Simulation summary

Zr3Pd4Sb4 in P-43m / r2SCAN / mass per unit volume: 7.79 g/cc / energy above the convex hull of competing phases: 21 meV atom⁻¹ / E_coh: 4.77 eV/atom
zinc blende copper(I) chloride / r2SCAN / mass per unit volume: 4.28 g/cc / energy above the convex hull of competing phases: 53 meV atom⁻¹ / E_coh: 3.15 eV/atom; vs lab value: density 4139 kg/m³, or 4.139 g/cm³, cohesive energy 143 kcal/mol
Cr2Rh3 in I4/mmm / r2SCAN / mass per unit volume: 10.13 g/cc / energy above the convex hull of competing phases: 24 meV atom⁻¹ / E_coh: 4.79 eV/atom / DOS(EF): 1.01 per eV per atom
SrCo2O4 in P21/m / r²SCAN+U / mass per unit volume: 5.79 g/cc